Calculated properties

formula  system  theory  remark  result
bare Si(100) p(2×2) surface with tilted dimers  surface Si atom (bonded to 3 Si, and to C of the adsorbate; 0.4 Å below the adsorbate-free surface's top heavy atom; one of 2 alike) beside intact adsorbed MgCp2, θ = 0.85 nm⁻²  r2SCAN ΔSCF on r2SCAN+rVV10 geometries  its lab check passed, but had no case like this; partly dissociated, with a bond stretched by over 18%  silicon 2p3/2 ionisation energy referred to the adsorbate-free surface's vacuum level after calibration against a single measured line 104.62 eV; ΔBE(Si 2p3/2) vs. the substrate peak 0.37 eV; Si 2p3/2 CLS in the initial-state approximation, relative to the substrate peak 0.35 eV; relaxation contribution to the Si 2p3/2 chemical shift with respect to the substrate peak 0.02 eV
amorphous SiO2 with 4.1 Si-CH3 groups/nm²  surface Si atom (bonded to 2 O and C, and to C of the adsorbate; 1.8 Å below the adsorbate-free surface's top heavy atom) beside reacted AlMe3 (split into C2H6Al (on O) and CH3 (on Si)), θ = 0.69 nm⁻²  HSE06 ΔSCF on r2SCAN+rVV10 geometries  its lab check passed, but had no case like this; one small patch, and a learned potential made the glass; other products may be lower  silicon 2p3/2 ionisation energy referred to the adsorbate-free surface's vacuum level after calibration against a single measured line 106.84 eV; ΔBE(Si 2p3/2) vs. the substrate peak -1.27 eV